DFT results

ωB97M-V/SMD//B3LYP-D4 gives the intermediate in the aqueous cleavage of the Si-Si bond of Si(OH)3-SiH2BH3⁻ (a cluster model of boron-doped silicon) by F⁻ (3 further explicit waters, etchant at 1 mol/L, associative path; at this point: adduct) (remark: continuum solvation is poor at so high a charge) a Si-Si Wiberg bond order (bond to the leaving group) of 0.88, an intrinsic atomic orbital charge on the central Si of 1.52 e, an intrinsic atomic orbital charge on the leaving Si of 0.21 e and a Si-F Wiberg bond order (new bond) of 0.42. ωB97M-V/SMD//B3LYP-D4 predicts that the first intermediate in the aqueous cleavage of the Si-Si bond of Si(OH)3-SiH3 (a cluster model of silicon) by water (2 further explicit waters, in pure water, associative path; at this point: adduct) has a Si-Si Wiberg bond order (bond to the leaving group) of 0.85, an intrinsic atomic orbital charge on the central Si of 1.54 e and an intrinsic atomic orbital charge on the leaving Si of 0.23 e. ωB97M-V/SMD//B3LYP-D4 gives aqueous Si(OH)-Si across the dimer of a nine-atom cage cut from Si(100) and capped with H (before any attack on the bond shown by the dash) a Si-Si Wiberg bond order (bond to the leaving group) of 0.92, an intrinsic atomic orbital charge on the central Si of 0.56 e, an intrinsic atomic orbital charge on the leaving Si of -0.01 e, a HOMO energy of -8.771 eV and a LUMO energy (may be a diffuse state) of 0.024 eV. ωB97M-V/SMD//B3LYP-D4 predicts that the first transition state in the aqueous cleavage of the Si-Si bond of SiH2(SiH3)-SiH3 (a cluster model of silicon) by NH2O⁻ (3 further explicit waters, etchant at 1 mol/L, associative path; at this point: Si-O forms) has a Si-Si Wiberg bond order (bond to the leaving group) of 0.99, an intrinsic atomic orbital charge on the central Si of 0.26 e, an intrinsic atomic orbital charge on the leaving Si of 0.38 e and a Si-O Wiberg bond order (forming bond) of 0.13. ωB97M-V/SMD//B3LYP-D4 predicts that the second transition state in the aqueous oxidation of the Si-Si bond of SiH(SiH3)2-SiH3 (a cluster model of silicon) by HO2⁻ (3 further explicit waters, etchant at 1 mol/L, multistep oxidation; at this point: Si-O forms, Si-Si breaks, O-O breaks and H transfer) has a Si-Si Wiberg bond order (bond to the leaving group) of 0.63, an intrinsic atomic orbital charge on the central Si of -0.09 e, an intrinsic atomic orbital charge on the leaving Si of 0.73 e and a Si-O Wiberg bond order (forming bond) of 0.12. ωB97M-V/SMD//B3LYP-D4 predicts that the first transition state in the aqueous cleavage of the Si-Si bond of Si(SiH3)2(OH)-SiH3 (a cluster model of silicon) by F⁻ (6 further explicit waters, etchant at 1 mol/L, associative path; at this point: Si-F forms) has a Si-Si Wiberg bond order (bond to the leaving group) of 0.90, an intrinsic atomic orbital charge on the central Si of 0.60 e, an intrinsic atomic orbital charge on the leaving Si of 0.26 e and a Si-F Wiberg bond order (forming bond) of 0.15. ωB97M-V/SMD//B3LYP-D4 predicts that the transition state in the aqueous oxidation of the Si-Si bond of SiH(GeH3)(SiH3)-SiH3 (a cluster model of SiGe) by peracetic acid (3 further explicit waters, etchant at 1 mol/L, one-step oxidation; at this point: 2 Si-O bonds form, Si-Si breaks, O-O breaks and 4 H transfers) has a Si-Si Wiberg bond order (bond to the leaving group) of 0.75, an intrinsic atomic orbital charge on the central Si of 0.02 e, an intrinsic atomic orbital charge on the leaving Si of 0.64 e and a Si-O Wiberg bond order (forming bond) of 0.14. ωB97M-V/SMD//B3LYP-D4 predicts that the first transition state in the aqueous oxidation of the Si-Si bond of Si(OH)-Si across the dimer of a nine-atom cage cut from Si(100) and capped with H (a cluster model of silicon) by peracetic acid (3 further explicit waters, etchant at 1 mol/L, multistep oxidation; at this point: Si-O forms and H transfer) has a Si-Si Wiberg bond order (bond to the leaving group) of 0.92, an intrinsic atomic orbital charge on the central Si of 0.66 e, an intrinsic atomic orbital charge on the leaving Si of 0.01 e and a Si-O Wiberg bond order (forming bond) of 0.22. ωB97M-V/SMD//B3LYP-D4 gives the second intermediate in the aqueous cleavage of the Si-Si bond of SiH2(SiH3)-SiH3 (a cluster model of silicon) by NH2O⁻ (3 further explicit waters, etchant at 1 mol/L, associative path; at this point: with the bond broken and a new group on the center) a Si-Si Wiberg bond order (bond to the leaving group) of 0.04, an intrinsic atomic orbital charge on the central Si of 0.81 e, an intrinsic atomic orbital charge on the leaving Si of -0.28 e and a Si-O Wiberg bond order (new bond) of 0.67. ωB97M-V/SMD//B3LYP-D4 gives the second transition state in the aqueous cleavage of the Si-Si bond of SiH(OH)2-SiH3 (a cluster model of silicon) by F⁻ (3 further explicit waters, etchant at 1 mol/L, associative path; at this point: Si-Si breaks and H transfer) a Si-Si Wiberg bond order (bond to the leaving group) of 0.17, an intrinsic atomic orbital charge on the central Si of 1.69 e and an intrinsic atomic orbital charge on the leaving Si of -0.30 e. ωB97M-V/SMD//B3LYP-D4 gives the second transition state in the aqueous cleavage of the Si-Si bond of Si(SiH3)2(OH)-SiH3 (a cluster model of silicon) by HO2⁻ (keeping its O-O bond) (3 further explicit waters, etchant at 1 mol/L, associative path; at this point: Si-Si breaks) a Si-Si Wiberg bond order (bond to the leaving group) of 0.06, an intrinsic atomic orbital charge on the central Si of 1.02 e and an intrinsic atomic orbital charge on the leaving Si of -0.28 e. ωB97M-V/SMD//B3LYP-D4 predicts that the first intermediate in the aqueous cleavage of the Si-Si bond of Si(SiH3)(OH)F-SiH3 (a cluster model of silicon) by OH⁻ (3 further explicit waters, etchant at 1 mol/L, associative path; at this point: adduct) has a Si-Si Wiberg bond order (bond to the leaving group) of 0.90, an intrinsic atomic orbital charge on the central Si of 1.15 e and an intrinsic atomic orbital charge on the leaving Si of 0.29 e.